{"formula": "RuPd4AlI2", "case": "atomically thin sheet", "xc": "rSCAN", "workfunction [eV]": 5.06}
{"formula": "NiAg", "sg": "P-6m2", "xc": "GGA-PBE", "remark": "doubtful", "net magnetic moment μ [μ_B/atom]": 0.09}
{"formula": "CeVO4", "sg": "I41/amd", "case": "+1.6% biaxial strain in the (100) plane, other dimensions held", "xc": "GGA-PBE", "remark": "doubtful", "density of states within about 0.4 eV of the Fermi energy [states/eV per atom]": 0.762, "spin polarisation near the Fermi level [%]": 86.98}
{"formula": "HfZrGe2O8", "sg": "Pmm2", "xc": "PBE+D3(BJ)", "hole eff. mass (directional harmonic avg.) [m_e]": 1.470}
{"formula": "HfZrSe4", "case": "sheet", "xc": "HSE06@PBE", "ionisation energy [eV]": 5.89}
{"formula": "PbSiP2", "sg": "R3m", "xc": "PBE+D3(BJ)", "remark": "doubtful: the gap is so narrow that the bands may be crossed or inverted", "theoretical band-gap energy [eV]": 0.12}
{"formula": "YSi2TaO8", "sg": "I-4m2", "xc": "MACE-MPA-0 (machine-learned potential)", "C44 [GPa]": 76.47, "ν_VRH": 0.307, "longitudinal sound velocity v_l (polycrystalline) [km/s]": 7.494, "transverse sound velocity v_t of the polycrystalline aggregate [km/s]": 3.953, "θ_D from elastic constants [K]": 584.3}
{"formula": "TiTaNi2Al4", "sg": "Pmm2", "case": "under +1.5% shear between [001] and [010]", "xc": "GGA-PBEsol", "average distance from each atom to its closest neighbor [Å]": 2.545, "minimum first-shell coordination distance d_min of Al [Å]": 2.437, "longest center-to-vertex distance in the Al coordination polyhedron [Å]": 3.215}
{"formula": "CoCu", "sg": "C2/m", "xc": "GGA-PBE", "highest spin moment of any atom [μ_B]": 1.596}
{"formula": "InGa2Sb3", "sg": "Imm2", "xc": "PET-OMAD-S (machine-learned potential)", "ΔE_f [eV per atom]": -0.10}
{"formula": "ZrSi2N4", "sg": "R3m", "case": "(0001)-plane biaxial strain: +3.6%, cell clamped out of plane", "xc": "GFN1-xTB (tight binding)", "remark": "doubtful: it relaxed to a cell whose proportions differ from the given one's by over 8%", "elastic strain energy [meV atom⁻¹]": 33.30, "avg. in-plane stress (+ = tension) [GPa]": 13.48}
{"formula": "Pb2ZrTaO6", "sg": "P4/mmm", "case": "at 8 GPa", "xc": "optB88-vdW", "theoretical band-gap energy [eV]": 0.00}
{"formula": "W3ReS4Se4", "sg": "P-6m2", "xc": "LDA", "density of states within about 0.4 eV of the Fermi energy [states/eV per atom]": 0.234, "spin polarisation near the Fermi level [%]": 7.90, "highest spin moment of any atom [μ_B]": 0.220}
{"formula": "PbCd5Se5Te", "sg": "Cm", "xc": "PET-MAD-S 1.6 (machine-learned potential)", "atomic volume [A^3/atom]": 30.8}
{"formula": "In3GaSe3S", "sg": "P3m1", "xc": "SevenNet-l3i5+D3(BJ) (machine-learned potential)", "atomic volume [A^3/atom]": 27.7}
{"formula": "ordered Ta0.5Nb0.5Bi", "sg": "Imm2", "xc": "revTPSS", "remark": "doubtful: it includes the strain energy of another functional's geometry", "ΔE_f [eV per atom]": 0.37}